Computed values

Formula & Symmetry & Case & Method & Remark & Result \\
\hline
VMnCoSi & F-43m & Nb substituting for V, 1 in 8 & GGA-PBEsol & - & DOS within ~0.4 eV of E$_{F}$ 0.830 states/eV per atom; DOS spin polarization near E$_{F}$ 45.99 %; total magnetic moment per cell 7.372 Bohr magnetons; largest local spin magnetic moment μ$_{spin}$ 0.684 Bohr magnetons \\
Sb$_{4}$AsTe$_{7}$ & P$\bar{3}$m1 & - & r²SCAN-L & - & DOS within ~0.4 eV of E$_{F}$ 0.390 states/eV per atom \\
intermetallic La$_{2}$YFe$_{9}$ & R$\bar{3}$m & neutral Fe vacancy (V$_{Fe}$) (site 2 of 3), cell size N$_{atoms}$ = 36 & r2SCAN meta-GGA & - & DOS within ~0.4 eV of E$_{F}$ 0.797 states/eV per atom; DOS spin polarization near E$_{F}$ -48.80 %; total magnetic moment per cell 59.04 Bohr magnetons; largest local spin magnetic moment μ$_{spin}$ 2.809 Bohr magnetons \\
sodium cadmium germanide Na$_{6}$CdGe$_{2}$ & C2/m & neutral Na-on-Cd antisite (Na$_{Cd}$), cell size N$_{atoms}$ = 36 & r²SCAN+SOC & doubtful & DOS within ~0.4 eV of E$_{F}$ 0.260 states/eV per atom \\
cesium silver lead chloride Cs$_{2}$AgPbCl$_{6}$ & I4/m & Br substitutional on Cl (Br$_{Cl}$) (site 1 of 2), site fraction 1/18 & vdW-DF-cx & - & DOS within ~0.4 eV of E$_{F}$ 0.152 states/eV per atom \\
intermetallic MgCoGa$_{2}$ & P2$_{1}$/c & - & DFT-LDA & - & DOS within ~0.4 eV of E$_{F}$ 0.383 states/eV per atom \\
Ca2La2Ir & P2/m & - & v2-sregTM & - & DOS within ~0.4 eV of E$_{F}$ 0.956 states/eV per atom \\
SnW$_{2}$Te$_{4}$Se$_{2}$ & - & free-standing 2D crystal & DFT-LDA & doubtful & DOS within ~0.4 eV of E$_{F}$ 0.458 states/eV per atom \\
hafnium ruthenium germanide HfRuGe & Cc & Sn substitutional on Ge (Sn$_{Ge}$) (next to 3 Hf and 6 Ru), site fraction 1/12 & r2SCAN meta-GGA & - & DOS within ~0.4 eV of E$_{F}$ 0.349 states/eV per atom \\
intermetallic TiTaCo$_{2}$Al$_{4}$ & P4mm & - & GGA-PBEsol & - & DOS within ~0.4 eV of E$_{F}$ 0.696 states/eV per atom; VRH shear modulus G 80.02 GPa; E$_{Hill}$ 201.7 GPa; single-crystal elastic constant C11 225.2 GPa; single-crystal elastic constant C12 117.1 GPa; single-crystal elastic constant C13 88.90 GPa \\
chromium aluminum carbide (Cr$_{2}$AlC) & R3m & Ti substitutional on Cr (Ti$_{Cr}$) (site 2 of 2), site fraction 1/14 & vdW-DF2 & - & DOS within ~0.4 eV of E$_{F}$ 0.823 states/eV per atom \\
tungsten molybdenum vanadium selenide W$_{2}$MoVSe$_{8}$ & Pmm2 & neutral W vacancy (Vac$_{W}$) (site 2 of 2), cell size N$_{atoms}$ = 24 & HSE06 hybrid DFT & doubtful: a missing or small moment may come from starting with too little spin, or none & DOS within ~0.4 eV of E$_{F}$ 0.461 states/eV per atom \\
Ca3Cu4 & R-3 & neutral Ca interstitial, 28-atom cell & rev-vdW-DF2 & doubtful: the cell, or its vacuum, may be too small for this result & DOS within ~0.4 eV of E$_{F}$ 0.525 states/eV per atom \\
AgIn6Au5Sn3 & P1 & neutral Sn vacancy (site 2 of 3), 30-atom cell & GGA-PBEsol & - & DOS within ~0.4 eV of E$_{F}$ 0.365 states/eV per atom \\
strontium bismuth arsenide Sr$_{5}$BiAs$_{2}$ & Fmmm & - & r²SCAN+SOC & - & DOS within ~0.4 eV of E$_{F}$ 0.291 states/eV per atom \\
Ga$_{4}$InP$_{2}$Sb$_{3}$ & Cm & As substitutional on Sb (As$_{Sb}$) (next to 2 Ga and 2 In), site fraction 1/9 & DFT-LDA & - & DOS within ~0.4 eV of E$_{F}$ 0.041 states/eV per atom \\
W$_{3}$Si$_{5}$C$_{8}$ & Pm & Sn substitutional on C (Sn$_{C}$) (site 6 of 8), site fraction 1/16 & r2SCAN meta-GGA & doubtful: the cells may differ in a second way, such as a distortion that only some of them made, so their differences needn't come from the stated change & DOS within ~0.4 eV of E$_{F}$ 0.274 states/eV per atom \\
intermetallic Mg$_{3}$LaAl$_{8}$ & P3 & - & HISS & - & DOS within ~0.4 eV of E$_{F}$ 0.331 states/eV per atom \\
MnAsS4 & - & sheet & HSE06 hybrid DFT & - & DOS within ~0.4 eV of E$_{F}$ 0.160 states/eV per atom; DOS spin polarization near E$_{F}$ -0.53 %; largest local spin magnetic moment μ$_{spin}$ 3.165 Bohr magnetons \\
intermetallic Mg$_{2}$ScZn & P4mm & neutral Mg-on-Zn antisite (Mg$_{Zn}$), cell size N$_{atoms}$ = 32 & GGA-PBEsol & - & DOS within ~0.4 eV of E$_{F}$ 0.687 states/eV per atom \\
Ti6GeSi2 & P31m & Mg substituting for Ti (11-fold site), 1 in 18 & r2SCAN meta-GGA & - & DOS within ~0.4 eV of E$_{F}$ 0.671 states/eV per atom \\
strontium platinum boride SrPt$_{4}$B & P6/mmm & neutral Pt vacancy (V$_{Pt}$) (6-fold site), cell size N$_{atoms}$ = 36 & MS1 & - & DOS within ~0.4 eV of E$_{F}$ 0.484 states/eV per atom \\
Pd$_{6}$Se$_{7}$Cl & Pm & two widely spaced dopants & vdW-DF3-opt2 & - & DOS within ~0.4 eV of E$_{F}$ 0.567 states/eV per atom \\
intermetallic CaYAu$_{2}$Ga$_{4}$ & Amm2 & Mg substitutional on Ca (Mg$_{Ca}$), site fraction 1/4 & HSE06 hybrid DFT & - & DOS within ~0.4 eV of E$_{F}$ 0.225 states/eV per atom \\